1. tetragonal CuIn2PS2 (I-4m2), temperature: 300: DFT-HSE06 lattice thermal conductivity along the most conductive direction at 300 K from the Boltzmann transport equation with HSE06 8.94 W/(m K), isotopically pure mean κ_L at 300 K (HSE06, BTE) 8.43 W/(m K), Γ_4ph/Γ_total of heat-carrying phonons (HSE06, 300 K) 20 %, phonon MFP at 50% of cumulative κ_L at 300 K from the HSE06 Boltzmann transport equation 233.1 nm, a-axis lattice thermal conductivity at 300 K (BTE, HSE06) 8.94 W/(m K), lattice contribution to the thermal conductivity along b at 300 K (Boltzmann transport, HSE06 hybrid functional) 8.94 W/(m K)
2. orthorhombic BaGeSi (Pmn2_1), temperature: 300: DFT-HSE06 lattice thermal conductivity along the most conductive direction at 300 K from the Boltzmann transport equation with HSE06 1.13 W/(m K), isotopically pure mean κ_L at 300 K (HSE06, BTE) 1.01 W/(m K), 4ph share of the total scattering rate of heat-carrying phonons at 300 K (HSE06 phonon BTE) 6.3 %, phonon MFP at 50% of cumulative κ_L at 300 K from the HSE06 Boltzmann transport equation 26.7 nm, a-axis lattice thermal conductivity at 300 K (BTE, HSE06) 1.13 W/(m K), lattice contribution to the thermal conductivity along b at 300 K (Boltzmann transport, HSE06 hybrid functional) 0.87 W/(m K)
3. ZnBe2O3 (Imm2), temperature: 300: DFT-HSE06 lattice thermal conductivity along the most conductive direction at 300 K from the Boltzmann transport equation with HSE06 52.41 W/(m K), isotopically pure mean κ_L at 300 K (HSE06, BTE) 44.62 W/(m K), 4ph share of the total scattering rate of heat-carrying phonons at 300 K (HSE06 phonon BTE) 3.4 %, phonon MFP at 50% of cumulative κ_L at 300 K from the HSE06 Boltzmann transport equation 136.0 nm, a-axis lattice thermal conductivity at 300 K (BTE, HSE06) 37.49 W/(m K), lattice contribution to the thermal conductivity along b at 300 K (Boltzmann transport, HSE06 hybrid functional) 52.41 W/(m K)
4. TlCuF6 (R-3), temperature: 300: DFT-HSE06 (remark: without scattering by spins) lattice thermal conductivity along the most conductive direction at 300 K from the Boltzmann transport equation with HSE06 5.52 W/(m K), isotopically pure mean κ_L at 300 K (HSE06, BTE) 4.34 W/(m K), a-axis lattice thermal conductivity at 300 K (BTE, HSE06) 3.75 W/(m K), lattice contribution to the thermal conductivity along b at 300 K (Boltzmann transport, HSE06 hybrid functional) 3.75 W/(m K), c-axis κ_l at T = 300 K obtained by solving the BTE at the HSE06 level 5.52 W/(m K)
5. monoclinic La3YW4B16 (Pm), temperature: 300: DFT-HSE06 lattice thermal conductivity along the most conductive direction at 300 K from the Boltzmann transport equation with HSE06 50.59 W/(m K), isotopically pure mean κ_L at 300 K (HSE06, BTE) 36.96 W/(m K), 4ph share of the total scattering rate of heat-carrying phonons at 300 K (HSE06 phonon BTE) 1.6 %, phonon MFP at 50% of cumulative κ_L at 300 K from the HSE06 Boltzmann transport equation 220.4 nm, a-axis lattice thermal conductivity at 300 K (BTE, HSE06) 31.09 W/(m K), lattice contribution to the thermal conductivity along b at 300 K (Boltzmann transport, HSE06 hybrid functional) 50.59 W/(m K)
6. YTa2NbO6 (Cmcm), temperature: 300: DFT-HSE06 lattice thermal conductivity along the most conductive direction at 300 K from the Boltzmann transport equation with HSE06 29.51 W/(m K), isotopically pure mean κ_L at 300 K (HSE06, BTE) 22.81 W/(m K), 4ph share of the total scattering rate of heat-carrying phonons at 300 K (HSE06 phonon BTE) 3.5 %, phonon MFP at 50% of cumulative κ_L at 300 K from the HSE06 Boltzmann transport equation 77.3 nm, a-axis lattice thermal conductivity at 300 K (BTE, HSE06) 29.28 W/(m K), lattice contribution to the thermal conductivity along b at 300 K (Boltzmann transport, HSE06 hybrid functional) 29.51 W/(m K)
7. trigonal HgBe4TeSe3 (P3m1), temperature: 300: DFT-HSE06 lattice thermal conductivity along the most conductive direction at 300 K from the Boltzmann transport equation with HSE06 20.18 W/(m K), isotopically pure mean κ_L at 300 K (HSE06, BTE) 18.07 W/(m K), 4ph share of the total scattering rate of heat-carrying phonons at 300 K (HSE06 phonon BTE) 12.3 %, phonon MFP at 50% of cumulative κ_L at 300 K from the HSE06 Boltzmann transport equation 41.6 nm, a-axis lattice thermal conductivity at 300 K (BTE, HSE06) 20.18 W/(m K), lattice contribution to the thermal conductivity along b at 300 K (Boltzmann transport, HSE06 hybrid functional) 20.18 W/(m K)
8. monoclinic sodium cuprate(III) (NaCuO2) (C2/m), temperature: 300: DFT-HSE06 lattice thermal conductivity along the most conductive direction at 300 K from the Boltzmann transport equation with HSE06 39.21 W/(m K), isotopically pure mean κ_L at 300 K (HSE06, BTE) 17.22 W/(m K), 4ph share of the total scattering rate of heat-carrying phonons at 300 K (HSE06 phonon BTE) 17.5 %, phonon MFP at 50% of cumulative κ_L at 300 K from the HSE06 Boltzmann transport equation 20.8 nm, a-axis lattice thermal conductivity at 300 K (BTE, HSE06) 4.81 W/(m K), lattice contribution to the thermal conductivity along b at 300 K (Boltzmann transport, HSE06 hybrid functional) 39.21 W/(m K)
9. cristobalite-type boron arsenate (I-4), temperature: 300: DFT-HSE06 lattice thermal conductivity along the most conductive direction at 300 K from the Boltzmann transport equation with HSE06 46.16 W/(m K), isotopically pure mean κ_L at 300 K (HSE06, BTE) 42.56 W/(m K), 4ph share of the total scattering rate of heat-carrying phonons at 300 K (HSE06 phonon BTE) 12.7 %, phonon MFP at 50% of cumulative κ_L at 300 K from the HSE06 Boltzmann transport equation 82.2 nm, a-axis lattice thermal conductivity at 300 K (BTE, HSE06) 46.16 W/(m K), lattice contribution to the thermal conductivity along b at 300 K (Boltzmann transport, HSE06 hybrid functional) 46.16 W/(m K)
10. triclinic CsLiGa2S2Cl4 (P1), temperature: 300: DFT-HSE06 lattice thermal conductivity along the most conductive direction at 300 K from the Boltzmann transport equation with HSE06 0.58 W/(m K), isotopically pure mean κ_L at 300 K (HSE06, BTE) 0.45 W/(m K), 4ph share of the total scattering rate of heat-carrying phonons at 300 K (HSE06 phonon BTE) 25.2 %, phonon MFP at 50% of cumulative κ_L at 300 K from the HSE06 Boltzmann transport equation 5.2 nm, a-axis lattice thermal conductivity at 300 K (BTE, HSE06) 0.37 W/(m K), lattice contribution to the thermal conductivity along b at 300 K (Boltzmann transport, HSE06 hybrid functional) 0.38 W/(m K)
11. monoclinic hafnium trisulfide (HfS3) (P2_1/m), temperature: 300: HSE06+D3 lattice thermal conductivity along the most conductive direction at 300 K from the Boltzmann transport equation with HSE06 26.23 W/(m K), isotopically pure mean κ_L at 300 K (HSE06, BTE) 14.24 W/(m K), 4ph share of the total scattering rate of heat-carrying phonons at 300 K (HSE06 phonon BTE) 8.0 %, phonon MFP at 50% of cumulative κ_L at 300 K from the HSE06 Boltzmann transport equation 81.0 nm, a-axis lattice thermal conductivity at 300 K (BTE, HSE06) 13.81 W/(m K), lattice contribution to the thermal conductivity along b at 300 K (Boltzmann transport, HSE06 hybrid functional) 26.23 W/(m K)
12. monoclinic HfB2O5 (P2_1), temperature: 300: DFT-HSE06 lattice thermal conductivity along the most conductive direction at 300 K from the Boltzmann transport equation with HSE06 17.39 W/(m K), isotopically pure mean κ_L at 300 K (HSE06, BTE) 14.81 W/(m K), 4ph share of the total scattering rate of heat-carrying phonons at 300 K (HSE06 phonon BTE) 2.7 %, phonon MFP at 50% of cumulative κ_L at 300 K from the HSE06 Boltzmann transport equation 126.8 nm, a-axis lattice thermal conductivity at 300 K (BTE, HSE06) 15.84 W/(m K), lattice contribution to the thermal conductivity along b at 300 K (Boltzmann transport, HSE06 hybrid functional) 16.73 W/(m K)
13. hexagonal tungsten sulfoselenide (WSeS) (P-6m2), temperature: 300: HSE06+D3 lattice thermal conductivity along the most conductive direction at 300 K from the Boltzmann transport equation with HSE06 115.60 W/(m K), isotopically pure mean κ_L at 300 K (HSE06, BTE) 94.94 W/(m K), 4ph share of the total scattering rate of heat-carrying phonons at 300 K (HSE06 phonon BTE) 3.0 %, phonon MFP at 50% of cumulative κ_L at 300 K from the HSE06 Boltzmann transport equation 275.1 nm, a-axis lattice thermal conductivity at 300 K (BTE, HSE06) 115.60 W/(m K), lattice contribution to the thermal conductivity along b at 300 K (Boltzmann transport, HSE06 hybrid functional) 115.60 W/(m K)
14. orthorhombic Zn2WMo2O8 (Cmc2_1), temperature: 300: DFT-HSE06 lattice thermal conductivity along the most conductive direction at 300 K from the Boltzmann transport equation with HSE06 11.55 W/(m K), isotopically pure mean κ_L at 300 K (HSE06, BTE) 9.36 W/(m K), 4ph share of the total scattering rate of heat-carrying phonons at 300 K (HSE06 phonon BTE) 5.4 %, phonon MFP at 50% of cumulative κ_L at 300 K from the HSE06 Boltzmann transport equation 69.6 nm, a-axis lattice thermal conductivity at 300 K (BTE, HSE06) 9.96 W/(m K), lattice contribution to the thermal conductivity along b at 300 K (Boltzmann transport, HSE06 hybrid functional) 11.55 W/(m K)
15. IrPS (Pmn21), temperature: 300: DFT-HSE06 lattice thermal conductivity along the most conductive direction at 300 K from the Boltzmann transport equation with HSE06 97.81 W/(m K), isotopically pure mean κ_L at 300 K (HSE06, BTE) 75.21 W/(m K), 4ph share of the total scattering rate of heat-carrying phonons at 300 K (HSE06 phonon BTE) 1.8 %, phonon MFP at 50% of cumulative κ_L at 300 K from the HSE06 Boltzmann transport equation 260.3 nm, a-axis lattice thermal conductivity at 300 K (BTE, HSE06) 97.81 W/(m K), lattice contribution to the thermal conductivity along b at 300 K (Boltzmann transport, HSE06 hybrid functional) 53.26 W/(m K)
16. trigonal molybdenum(III) oxide (Mo2O3) (P-31c), temperature: 300: DFT-HSE06 (remark: without scattering by spins, k-mesh untested) lattice thermal conductivity along the most conductive direction at 300 K from the Boltzmann transport equation with HSE06 13.34 W/(m K), isotopically pure mean κ_L at 300 K (HSE06, BTE) 6.93 W/(m K), a-axis lattice thermal conductivity at 300 K (BTE, HSE06) 3.49 W/(m K), lattice contribution to the thermal conductivity along b at 300 K (Boltzmann transport, HSE06 hybrid functional) 3.49 W/(m K), c-axis κ_l at T = 300 K obtained by solving the BTE at the HSE06 level 13.34 W/(m K)
17. tetragonal Cu2MgGeTe4 (I-42m), temperature: 300: DFT-HSE06 lattice thermal conductivity along the most conductive direction at 300 K from the Boltzmann transport equation with HSE06 6.00 W/(m K), isotopically pure mean κ_L at 300 K (HSE06, BTE) 5.75 W/(m K), 4ph share of the total scattering rate of heat-carrying phonons at 300 K (HSE06 phonon BTE) 17.7 %, phonon MFP at 50% of cumulative κ_L at 300 K from the HSE06 Boltzmann transport equation 107.5 nm, a-axis lattice thermal conductivity at 300 K (BTE, HSE06) 6.00 W/(m K), lattice contribution to the thermal conductivity along b at 300 K (Boltzmann transport, HSE06 hybrid functional) 6.00 W/(m K)
18. SrCeCu2O4 (C2/m), temperature: 300, grain: 50: DFT-HSE06 lattice thermal conductivity along the most conductive direction at 300 K from the Boltzmann transport equation with HSE06 16.39 W/(m K), isotopically pure mean κ_L at 300 K (HSE06, BTE) 11.78 W/(m K), 4ph share of the total scattering rate of heat-carrying phonons at 300 K (HSE06 phonon BTE) 7.7 %, phonon MFP at 50% of cumulative κ_L at 300 K from the HSE06 Boltzmann transport equation 106.6 nm, a-axis lattice thermal conductivity at 300 K (BTE, HSE06) 16.12 W/(m K), lattice contribution to the thermal conductivity along b at 300 K (Boltzmann transport, HSE06 hybrid functional) 10.18 W/(m K)
19. hexagonal ordered W0.5Mo0.5S2 (P-6m2), temperature: 300: HSE06+D3 lattice thermal conductivity along the most conductive direction at 300 K from the Boltzmann transport equation with HSE06 163.45 W/(m K), isotopically pure mean κ_L at 300 K (HSE06, BTE) 141.13 W/(m K), 4ph share of the total scattering rate of heat-carrying phonons at 300 K (HSE06 phonon BTE) 3.0 %, phonon MFP at 50% of cumulative κ_L at 300 K from the HSE06 Boltzmann transport equation 278.3 nm, a-axis lattice thermal conductivity at 300 K (BTE, HSE06) 163.45 W/(m K), lattice contribution to the thermal conductivity along b at 300 K (Boltzmann transport, HSE06 hybrid functional) 163.45 W/(m K)
20. orthorhombic Cs2Cd3Te4 (Ibam), temperature: 300: DFT-HSE06 lattice thermal conductivity along the most conductive direction at 300 K from the Boltzmann transport equation with HSE06 0.41 W/(m K), isotopically pure mean κ_L at 300 K (HSE06, BTE) 0.35 W/(m K), 4ph share of the total scattering rate of heat-carrying phonons at 300 K (HSE06 phonon BTE) 23.7 %, phonon MFP at 50% of cumulative κ_L at 300 K from the HSE06 Boltzmann transport equation 7.7 nm, a-axis lattice thermal conductivity at 300 K (BTE, HSE06) 0.41 W/(m K), lattice contribution to the thermal conductivity along b at 300 K (Boltzmann transport, HSE06 hybrid functional) 0.39 W/(m K)
21. tetragonal CuBe2BS4 (I-4), temperature: 300: DFT-HSE06 lattice thermal conductivity along the most conductive direction at 300 K from the Boltzmann transport equation with HSE06 23.82 W/(m K), isotopically pure mean κ_L at 300 K (HSE06, BTE) 23.32 W/(m K), 4ph share of the total scattering rate of heat-carrying phonons at 300 K (HSE06 phonon BTE) 6.4 %, phonon MFP at 50% of cumulative κ_L at 300 K from the HSE06 Boltzmann transport equation 470.5 nm, a-axis lattice thermal conductivity at 300 K (BTE, HSE06) 23.82 W/(m K), lattice contribution to the thermal conductivity along b at 300 K (Boltzmann transport, HSE06 hybrid functional) 23.82 W/(m K)
22. trigonal Y2ScN3 (P-3m1): DFT-HSE06 lattice thermal conductivity along the most conductive direction at 300 K from the Boltzmann transport equation with HSE06 12.74 W/(m K), relative increase in HSE06 κ_ph at T = 300 K with all elements monoisotopic 0 %
23. Mg3Ta6O11 (P-3m1), temperature: 300: DFT-HSE06 lattice thermal conductivity along the most conductive direction at 300 K from the Boltzmann transport equation with HSE06 19.69 W/(m K), isotopically pure mean κ_L at 300 K (HSE06, BTE) 18.26 W/(m K), 4ph share of the total scattering rate of heat-carrying phonons at 300 K (HSE06 phonon BTE) 1.7 %, phonon MFP at 50% of cumulative κ_L at 300 K from the HSE06 Boltzmann transport equation 155.0 nm, a-axis lattice thermal conductivity at 300 K (BTE, HSE06) 19.69 W/(m K), lattice contribution to the thermal conductivity along b at 300 K (Boltzmann transport, HSE06 hybrid functional) 19.69 W/(m K)
24. rhombohedral FeCrO3 (R3c), temperature: 300: DFT-HSE06 (remark: without scattering by spins) lattice thermal conductivity along the most conductive direction at 300 K from the Boltzmann transport equation with HSE06 21.82 W/(m K), isotopically pure mean κ_L at 300 K (HSE06, BTE) 20.60 W/(m K), a-axis lattice thermal conductivity at 300 K (BTE, HSE06) 19.86 W/(m K), lattice contribution to the thermal conductivity along b at 300 K (Boltzmann transport, HSE06 hybrid functional) 19.86 W/(m K), c-axis κ_l at T = 300 K obtained by solving the BTE at the HSE06 level 21.82 W/(m K)